DFT (PBEsol) predicts that BaCa2Zn2CdIn in R3m, No. 160 has a DOS within ~0.2 eV of E_F of 0.714 states/eV per atom, a G_VRH of 15.61 GPa, a modulus of elasticity (Hill average) of 40.07 GPa, an elastic stiffness constant C11 of 67.04 GPa, an elastic stiffness constant C12 of 28.37 GPa and an elastic stiffness constant C13 of 19.70 GPa.

r2SCAN meta-GGA gives Ti3Mn2Pd in P4/mmm a formation energy per atom of -0.33 eV per atom.

DFT (PBEsol) gives the magnesium molybdenum oxide MgMo2O4 in Imma, No. 74 a net spin moment of 0.00 μB per atom.

MACE-MPA-0 (machine-learned potential) gives Mo2Ru3 intermetallic in I4/mmm, No. 139 a formation energy per atom of 0.27 eV per atom.

PET-OMat-S (machine-learned potential) gives Hf3ZrC2S2 in P-3m1, No. 164 a compression modulus of 162 GPa.

evGW0@r2SCAN predicts that CuAu-ordered copper indium disulfide (-0.8% (001) biaxial strain) has a theoretical E_g of 0.58 eV. Experiment gives unstrained CuInS2 (phase not stated) a band gap of 1.45 eV (photocathode material).

r2SCAN+rVV10 gives manganese tetraboride (MnB4) in Pnnm, No. 58 (+1.5% strain applied along the [100] axis) a DOS within ~0.2 eV of E_F of 0.117 states/eV per atom, a spin polarisation in the vicinity of the Fermi level of -20.37 % and a highest spin moment of any atom of 0.703 Bohr magnetons.

HSE06 hybrid DFT predicts that Y3AgCd2 intermetallic in P-3m1, No. 164 has a theoretical E_g of 0.00 eV.